First-principles data

DFT (PBEsol) run on TiCu2Zn (P4/mmm, tetragonal) finished: formation energy = -0.10 eV per atom
DFT (r2SCAN) run on CuHg2AlSe4 (Cm, monoclinic) finished: mean atomic volume = 25.4 Å³/atom